Computed values

| Crystal | Space group | System | Theory | Remark | Surface energy [J/m²] | experiment |
|---|---|---|---|---|---|---|
| Zr2CSn MAX phase | P63/mmc | (11-20) surface, 6.8 Å film | r²SCAN | doubtful: it includes the strain energy of another functional's geometry | 2.0 | - |
| W | #223 | (001)-oriented surface, 5.7 Å film | EAM (force field) | - | 2.4 | W (Im-3m): mean surface energy 2.8 J/m² (crystal-vapor) |